Au₈SnSi (P4̄2m, No. 111)
functional: r2SCAN
remark: doubtful: the cell and its end members may not have kept one structure
energy of mixing from Au4Si and Au4Sn in the I-42m structure: 11.09 meV/atom